Computed values

| Formula | Space group | Theory | Remark | E_form [eV/atom] |
|---|---|---|---|---|
| Cd9Ni2Dy3 | Immm, no. 71 | GGA-PBE | - | -0.2 |
| InGaAsP | Cm | GGA-PBEsol | - | -0.2 |
| Gd5Ge2Sb2 | Cmce, no. 64 | PBE+U | - | -1.0 |
| KSrFe4As4 | C2/m | LDA | doubtful: it includes the strain energy of another functional's geometry | -0.5 |